Calculated properties

compound  case  functional  remark  min. nonbonded d(Si···H), Si in adsorbate, H in surface [Å]
trisilylamine adsorbed on Si0.5Ge0.5(100)-(2×1), with one H on each dimer atom  coverage 0.82 per nm², intact  r2SCAN+rVV10  one random arrangement of the alloy  2.84